First-principles data

WC gives VInF3 (Pm-3m) a volume of 14.2 Å³/atom.